Calculations on electron-attachment-induced AsH3 loss from gas-phase SiCl2(AsH3) giving SiCl2⁻ with ωB97M-V//ωB97X-D3(BJ) (remark: not checked against measurements) yield a thermochemical threshold at 0 K of -0.93 eV.